Simulation summary

[r2SCAN] PbSb2O6 (P-31m), +1.5% uniaxial strain along [1-100]: direction-averaged hole mass m_h (harmonic mean) = 0.676 mₑ, strain energy = 1.606 meV atom⁻¹, uniaxial stress (+ tensile, − compressive) = 2.451 GPa
[r²SCAN+SOC] ZrIn₂C (P6₃/mmc, #194): enthalpy of formation = 0.62 eV atom⁻¹
[PBEsol] MnB₄ (Immm, #71): longest B–neighbour distance in the first coordination sphere = 2.174 angstrom
[PET-MAD-S 1.6 (machine-learned potential)] AlBP₂ (R3m, #160), in the AlBAs₂ lattice: compression modulus = 62 GPa
[MVS] RuMn₃Ti₄ (Pmmm, #47), biaxially strained by -1.6% in the (001) plane (remark: doubtful): electronic DOS in a window of about ±0.2 eV centered on the Fermi energy = 0.722 states/eV per atom, degree of spin polarisation around E_F = -62.63 %, maximum local spin moment = 2.060 μB
[r2SCAN] Bi₄Cd₄Sr₃BaS₂ (Amm2, #38), pressurized to 6 GPa (remark: doubtful): electronic DOS in a window of about ±0.4 eV centered on the Fermi energy = 0.247 states/eV per atom
[r2SCAN] Co₄Mn₂SiGe (P4/mmm, #123): c13 = 173.7 GPa, c33 = 324.7 GPa, c44 = 156.8 GPa, maximum local spin moment = 3.283 μB, Poisson's ratio (Voigt–Reuss–Hill average) = 0.278, longitudinal sound velocity v_l (polycrystalline) = 6.783 km/s
[HSE06+D3] C₆H₆N₂O₄Se (Cc, #9): cell volume per atom = 10.6 Å³ per atom
[PBEsol] PdPt₂Co (P4/mmm, #123), in the CoPt₂Ni lattice: electronic DOS in a window of about ±0.2 eV centered on the Fermi energy = 1.153 states/eV per atom, Fermi-surface average of v_F = 3.741 10⁵ m/s, degree of spin polarisation around E_F = -10.53 %, maximum local spin moment = 1.814 μB, orbital contribution to the magnetic moment of the most magnetic element = 0.044 μB
[HSE06] Pb3O4 (Pbam), +1% biaxial strain in the (001) plane: unit cell dimension a = 7.214 angstrom, length of lattice vector b = 10.04 angstrom, c = 3.429 angstrom, calculated density = 9.163 g/cm³, mean nearest-neighbor separation = 2.206 angstrom, shortest Pb–neighbor distance in the first coordination shell = 2.150 angstrom; vs experimental value: unstrained Pb3O4 (minium, P42/mbc): density 9.07 g/cm³ (298 K)
[PBEsol] PbZnSeTe (Cc): cell volume per atom = 28.4 Å³ per atom
[r2SCAN] SnCuSiP₃ (Cm, #8): calculated density = 4.192 g/cm³, mean nearest-neighbor separation = 2.294 angstrom, unit cell dimension a = 6.682 angstrom, length of lattice vector b = 11.47 angstrom, c = 6.666 angstrom, β angle of the conventional unit cell = 109.9 °
[SevenNet-0 (machine-learned potential)] HgCd₇S₆Se₂ (P3m1, #156): VRH shear modulus G = 13.22 GPa, Hill-averaged Young's modulus = 36.36 GPa, c11 = 66.41 GPa, c12 = 41.89 GPa, c13 = 35.49 GPa, c33 = 77.58 GPa
[r2SCAN] Pd₃Y₂Zn (P4/mmm, #123), biaxially strained by +2% in the (001) plane (remark: doubtful: the k-mesh, or the interpolation on it, may be too coarse): unit cell dimension a = 3.502 angstrom, c = 9.500 angstrom, mean nearest-neighbor separation = 2.863 angstrom, shortest Pd–neighbor distance in the first coordination shell = 2.682 angstrom, longest Pd–neighbour distance in the first coordination sphere = 3.024 angstrom, lattice strain Δd/d_0 of the (001) planes = -1.575 %
[r2SCAN] VSi₂ (Fm3̄m, #225): magnetic moment per atom = 0.75 μB/atom
[optB88-vdW] PdCaSi₂Ge (I4mm, #107): cell volume per atom = 19.1 Å³ per atom